Computed values

LDA gives Y3UBi4 (Pm-3m) a near-Fermi-level density of states (DOS, window half-width ≈ 0.4 eV) of 1.143 states/eV per atom, a near-E_F spin polarization of 78.54 %, a Hill-averaged shear modulus G_H of 34.74 GPa, a VRH Young's modulus of 88.85 GPa, a maximum atom-resolved spin moment of 2.283 Bohr magnetons and an alloy formation enthalpy from the Fm-3m parent compounds UBi and YBi of 12.23 meV atom⁻¹.
HSE06 predicts that neutral H in an interstitial position (H_{i}) in CoPt4Ni3Si4 (Pm) (24-atom cell, chemical potentials of the pure elements) (remark: doubtful: it includes the strain energy of another functional's geometry) has a formation energy E_f of 0.8 eV.
r2SCAN predicts that substitutional Bi (BiSi) in silicon (Si) (Ia-3) (6.25% Bi doping) has an a of 6.763 angstrom, an average bond length at the dopant site (4 nearest neighbors) of 2.709 angstrom and a per-atom volume change ΔV/V_0 of 5.223 %.
PBEsol predicts that the (100) surface of SrMgAg (P4/nmm) (6.8 Å film) has a near-Fermi-level density of states (DOS, window half-width ≈ 0.2 eV) of 0.703 states/eV per atom.